Computed values

Calculations on initially bare Cu(110), after adsorbing 11.2 S per nm² (0.72 nm² cell) with r2SCAN+rVV10 (remark: a rebuilt layer, which a real surface needn't reach) yield a mean Bader charge before the modification (lifted surface Cu bonded to 3 S of the added atoms) of -0.01 e, a mean Bader charge after the modification (lifted surface Cu bonded to 3 S of the added atoms) of 0.50 e, a mean length of the intact back bonds to Cu before the modification (lifted surface Cu bonded to 3 S of the added atoms) of 2.478 Å and a mean length of the intact back bonds to Cu after the modification (lifted surface Cu bonded to 3 S of the added atoms) of 2.669 Å. With r2SCAN+rVV10, we obtain for N-covered Ge(100) at 9.4 N atoms/nm², starting from the clean p(2×2) buckled-dimer surface (simulation cell with a 1.28 nm² cross-section parallel to the surface) (remark: a rebuilt layer, which a real surface needn't reach) a mean Bader charge before the modification (surface Ge bonded to 3 N of the added atoms) of 0.01 e, a mean Bader charge after the modification (surface Ge bonded to 3 N of the added atoms) of 1.55 e, a mean length of the intact back bonds to Ge before the modification (surface Ge bonded to 3 N of the added atoms) of 2.480 Å and a mean length of the intact back bonds to Ge after the modification (surface Ge bonded to 3 N of the added atoms) of 2.450 Å. Calculations on aminated monoclinic HfO2(001), with 3.8 bridging NH2 and 3.8 bridging OH per nm², after replacing 3.8 NH2 per nm² by Cl (1.05 nm² cell) with r2SCAN+rVV10 (remark: the starting surface has a lower form) yield a mean Bader charge before the modification (surface Hf bonded to 1 Cl of the added atoms) of 2.66 e, a mean Bader charge after the modification (surface Hf bonded to 1 Cl of the added atoms) of 2.67 e, a mean length of the intact back bonds to O before the modification (surface Hf bonded to 1 Cl of the added atoms) of 2.086 Å and a mean length of the intact back bonds to O after the modification (surface Hf bonded to 1 Cl of the added atoms) of 2.099 Å. Calculations on a rearranged form of fluorinated β-Ga2O3(010), with terminal F and bridging F, after adsorbing 5.8 HF per nm² (1.37 nm² cell) with r2SCAN+rVV10 (remark: a rebuilt layer, which a real surface needn't reach) yield a mean Bader charge before the modification (surface O bonded to 1 H of the added atoms) of -1.31 e, a mean Bader charge after the modification (surface O bonded to 1 H of the added atoms) of -1.29 e, a mean length of the intact back bonds to Ga before the modification (surface O bonded to 1 H of the added atoms) of 1.898 Å and a mean length of the intact back bonds to Ga after the modification (surface O bonded to 1 H of the added atoms) of 1.888 Å. Calculations on Cl adsorbed on clean Pt(110), coverage 13.8 nm⁻² (simulation cell with a 0.87 nm² cross-section parallel to the surface) with r2SCAN+rVV10 (remark: a rebuilt layer, which a real surface needn't reach; its electronic state is in doubt; r2SCAN+rVV10's magnetism here may be an artefact) yield a mean Bader charge before the modification (lifted surface Pt bonded to 6 Cl of the added atoms) of -0.03 e and a mean Bader charge after the modification (lifted surface Pt bonded to 6 Cl of the added atoms) of 1.06 e. Calculations on AlN(10-10), with one NH2 on each top Al and one H on each top N, after adsorbing 6.5 HF per nm² (simulation cell with a 0.93 nm² cross-section parallel to the surface) with r2SCAN+rVV10 yield a mean Bader charge before the modification (surface Al bonded to 1 F of the added atoms) of 2.51 e, a mean Bader charge after the modification (surface Al bonded to 1 F of the added atoms) of 2.53 e, a mean length of the intact back bonds to N before the modification (surface Al bonded to 1 F of the added atoms) of 1.898 Å and a mean length of the intact back bonds to N after the modification (surface Al bonded to 1 F of the added atoms) of 1.882 Å. With r2SCAN+rVV10, we obtain for initially bare monoclinic ZrO2(-111), after replacing 1.5 O per nm² by S (1.33 nm² cell) a mean Bader charge before the modification (surface Zr bonded to 1 S of the added atoms) of 2.65 e, a mean Bader charge after the modification (surface Zr bonded to 1 S of the added atoms) of 2.59 e, a mean length of the intact back bonds to O before the modification (surface Zr bonded to 1 S of the added atoms) of 2.123 Å and a mean length of the intact back bonds to O after the modification (surface Zr bonded to 1 S of the added atoms) of 2.109 Å. Calculations on a β-phase Si3N4(0001) surface carrying 6.0 fluorine atoms and 6.0 NH groups per nm² on which 1.3 nitrogen atoms per nm² have then been exchanged for 3 F apiece (simulation cell with a 1.50 nm² cross-section parallel to the surface) with r2SCAN+rVV10 (remark: a rebuilt layer, which a real surface needn't reach) yield a mean Bader charge before the modification (lifted surface Si bonded to 2 F of the added atoms) of 3.27 e and a mean Bader charge after the modification (lifted surface Si bonded to 2 F of the added atoms) of 3.35 e. Calculations on HF-covered GaN(10-10) (4.1 HF/nm², initially bare) (simulation cell with a 0.99 nm² cross-section parallel to the surface) with r2SCAN+rVV10 yield a mean Bader charge before the modification (surface N bonded to 1 H of the added atoms) of -1.59 e, a mean Bader charge after the modification (surface N bonded to 1 H of the added atoms) of -1.50 e, a mean length of the intact back bonds to Ga before the modification (surface N bonded to 1 H of the added atoms) of 1.858 Å and a mean length of the intact back bonds to Ga after the modification (surface N bonded to 1 H of the added atoms) of 1.940 Å. With r2SCAN+rVV10, we obtain for monolayer MoS2 with 5.7 F per nm² adsorbed (simulation cell with a 1.40 nm² cross-section parallel to the surface) (remark: a rebuilt layer, which a real surface needn't reach; its electronic state is in doubt) a mean Bader charge before the modification (lifted surface Mo bonded to 5 F of the added atoms) of 1.33 e, a mean Bader charge after the modification (lifted surface Mo bonded to 5 F of the added atoms) of 2.79 e, a mean length of the intact back bonds to S before the modification (lifted surface Mo bonded to 5 F of the added atoms) of 2.403 Å and a mean length of the intact back bonds to S after the modification (lifted surface Mo bonded to 5 F of the added atoms) of 2.731 Å. With r2SCAN+rVV10, we obtain for initially bare amorphous InGaZnO4, after adsorbing 0.9 HF per nm² (1.16 nm² cell) (remark: one patch of a glass that a learned potential made) a mean Bader charge before the modification (surface In bonded to 1 F of the added atoms) of 1.92 e, a mean Bader charge after the modification (surface In bonded to 1 F of the added atoms) of 2.00 e, a mean length of the intact back bonds to O before the modification (surface In bonded to 1 F of the added atoms) of 2.092 Å and a mean length of the intact back bonds to O after the modification (surface In bonded to 1 F of the added atoms) of 2.139 Å. Calculations on Si(100)-(2×1) passivated with one Cl per dimer atom, in which 0.8 Cl/nm² have been swapped for F (simulation cell with a 1.18 nm² cross-section parallel to the surface) with r2SCAN+rVV10 yield a mean Bader charge before the modification (surface Si bonded to 1 F of the added atoms) of 0.74 e, a mean Bader charge after the modification (surface Si bonded to 1 F of the added atoms) of 0.90 e, a mean length of the intact back bonds to Si before the modification (surface Si bonded to 1 F of the added atoms) of 2.377 Å and a mean length of the intact back bonds to Si after the modification (surface Si bonded to 1 F of the added atoms) of 2.377 Å. With r2SCAN+rVV10, we obtain for a structurally rearranged OH-functionalized amorphous Al2O3 surface following OH-to-Cl ligand exchange at 3.6 nm⁻² (simulation cell with a 1.11 nm² cross-section parallel to the surface) (remark: a rebuilt layer, which a real surface needn't reach; one patch of a glass that a learned potential made) a mean Bader charge before the modification (surface Al bonded to 1 Cl of the added atoms) of 2.58 e, a mean Bader charge after the modification (surface Al bonded to 1 Cl of the added atoms) of 2.56 e, a mean length of the intact back bonds to O before the modification (surface Al bonded to 1 Cl of the added atoms) of 1.822 Å and a mean length of the intact back bonds to O after the modification (surface Al bonded to 1 Cl of the added atoms) of 1.850 Å. Calculations on rearranged fluorinated wurtzite-type ZnO(10-10) with surface F, after 2-for-1 replacement of oxygen by fluorine (1.5 O replaced per nm²) (simulation cell with a 1.34 nm² cross-section parallel to the surface) with r2SCAN+rVV10 (remark: a rebuilt layer, which a real surface needn't reach) yield a mean Bader charge before the modification (surface Zn bonded to 1 F of the added atoms) of 1.36 e, a mean Bader charge after the modification (surface Zn bonded to 1 F of the added atoms) of 1.41 e, a mean length of the intact back bonds to F, O before the modification (surface Zn bonded to 1 F of the added atoms) of 1.994 Å and a mean length of the intact back bonds to F, O after the modification (surface Zn bonded to 1 F of the added atoms) of 2.015 Å. With r2SCAN+rVV10, we obtain for reconstructed hydroxylated hexagonal La2O3(0001) with OH groups after adsorption of 3.3 HF/nm² (simulation cell with a 1.20 nm² cross-section parallel to the surface) (remark: a rebuilt layer, which a real surface needn't reach) a mean Bader charge before the modification (surface O bonded to 1 H of the added atoms) of -1.38 e, a mean Bader charge after the modification (surface O bonded to 1 H of the added atoms) of -1.35 e, a mean length of the intact back bonds to La before the modification (surface O bonded to 1 H of the added atoms) of 2.578 Å and a mean length of the intact back bonds to La after the modification (surface O bonded to 1 H of the added atoms) of 2.641 Å. With r2SCAN+rVV10, we obtain for TiN(100) + 16.8 Cl/nm² (adsorbed on the bare surface) (simulation cell with a 0.71 nm² cross-section parallel to the surface) (remark: a rebuilt layer, which a real surface needn't reach; the slab may be too thin) a mean Bader charge before the modification (lifted surface Ti bonded to 5 Cl of the added atoms) of 1.84 e and a mean Bader charge after the modification (lifted surface Ti bonded to 5 Cl of the added atoms) of 2.04 e. With r2SCAN+rVV10, we obtain for Mo(110) precovered with 0.5 ML O in threefold hollow sites (2×1), with 14.3 F/nm² then adsorbed (simulation cell with a 1.12 nm² cross-section parallel to the surface) (remark: a rebuilt layer, which a real surface needn't reach) a mean Bader charge before the modification (lifted surface Mo bonded to 3 F of the added atoms) of 0.62 e, a mean Bader charge after the modification (lifted surface Mo bonded to 3 F of the added atoms) of 1.42 e, a mean length of the intact back bonds to Mo before the modification (lifted surface Mo bonded to 3 F of the added atoms) of 2.766 Å and a mean length of the intact back bonds to Mo after the modification (lifted surface Mo bonded to 3 F of the added atoms) of 2.665 Å. With r2SCAN+rVV10, we obtain for InP(110) + 12.2 Cl/nm² (adsorbed on the bare surface) (simulation cell with a 1.47 nm² cross-section parallel to the surface) (remark: a rebuilt layer, which a real surface needn't reach) a mean Bader charge before the modification (surface In bonded to 1 Cl of the added atoms) of 0.93 e, a mean Bader charge after the modification (surface In bonded to 1 Cl of the added atoms) of 1.11 e, a mean length of the intact back bonds to P before the modification (surface In bonded to 1 Cl of the added atoms) of 2.563 Å and a mean length of the intact back bonds to P after the modification (surface In bonded to 1 Cl of the added atoms) of 2.522 Å.